Simulation summary

LaMgSn (P6₃/mmc, no. 194) was studied in r²SCAN, where its width of hyperbolic range equals 0.00 eV and its mean interband ε2 from 800 to 2500 nm equals 20.
Within r2SCAN+rVV10, C2H3Cl3 (Pnma) is found to have a mean Bader charge (C) of 0.19 e, a mean Bader charge (H) of 0.07 e and a mean Bader charge (Cl) of -0.20 e.
Within r²SCAN, Au₂Cu₂Si (Fmm2, no. 42) is found to have a plasma frequency of 3.83 eV, a rms Fermi velocity of 8.00 ×10⁵ m/s, a resistivity times mean free path of 28.4 ×10⁻¹⁶ Ω m², a lowest plasma frequency of 3.34 eV, a highest plasma frequency of 4.12 eV and a resistivity times mean free path along best axis of 25.6 ×10⁻¹⁶ Ω m².
Br₆Cu₂Sb (C2/m, no. 12) was studied in r2SCAN+U+rVV10, where its states at the Fermi level per eV per atom of its element (Cu 3d) equals 0.55, its states at the Fermi level per eV per atom of its element (Sb 5s) equals 0.19, its states at the Fermi level per eV per atom of its element (Sb 5p) equals 0.011 and its states at the Fermi level per eV per atom of its element (Br 4p) equals 0.34.